Calculated properties

[hybrid DFT (HSE06)] vacant Ga site with added H near the interface between amorphous SiO2 and the amorphous InGaZnO4 beneath it, a-InGaZnO4 side of interface 1, d = 2.6 Å (remark: one site in one model; this method missed its lab check): Fermi level above the amorphous InGaZnO4 VBM at which charge states +1 and 0 have equal formation energy = 1.38 eV